HSE06 gives the (1 1 0) face of ZrMnRh$_{2}$ [Fm-3m, no. 225] (8.9 Å thick film) a density of states within about 0.2 eV of the Fermi level of 0.355 states/eV per atom, a spin polarisation near the Fermi level of -18.68 % and a largest spin moment on one atom of 4.430 μB. PBEsol gives the (1 1 0) face of TiCo$_{2}$Sn [P4/mmm, no. 123] (6.5 Å thick film) a density of states within about 0.2 eV of the Fermi level of 0.663 states/eV per atom, a spin polarisation near the Fermi level of 8.05 % and a largest spin moment on one atom of 0.220 μB. r2SCAN gives the (1 1 0) face of Sr$_{2}$AgZn [P4/mmm, no. 123] (8.2 Å thick film) (remark: doubtful) a density of states within about 0.2 eV of the Fermi level of 0.765 states/eV per atom. HISS predicts that the (11-20) face of ZrNb$_{3}$C$_{3}$ [R3m, no. 160] (7.9 Å thick film) has a density of states within about 0.2 eV of the Fermi level of 0.458 states/eV per atom. r2SCAN+D3(BJ) gives SrPdZnGa$_{2}$ [I-4m2, no. 119] a density of states within about 0.2 eV of the Fermi level of 0.499 states/eV per atom. PBEsol gives the (1 1 0) face of Ti$_{3}$CN$_{2}$ [Cmcm, no. 63] (8.0 Å thick film) a density of states within about 0.2 eV of the Fermi level of 0.292 states/eV per atom. LDA predicts that a sheet of MoReS$_{4}$ [C2/m, no. 12] (2-layer stack) has a density of states within about 0.2 eV of the Fermi level of 0.436 states/eV per atom. HSEsol gives SrGa5 [P6/mmm] a density of states within about 0.2 eV of the Fermi level of 0.376 states/eV per atom.